Calculated properties

[PET-OMat-S (machine-learned potential)] In3Al2N3P2 (space group R3m), lattice fixed to that of Ga3Al2N3P2 (remark: without LO-TO splitting): maximum zone-center phonon frequency (no LO-TO splitting) = 819 1/cm
[SCAN] ZnPbHg2SeTe3 (space group Pmm2) (remark: doubtful: it includes the strain energy of another functional's geometry): ΔHf = -0.24 eV atom⁻¹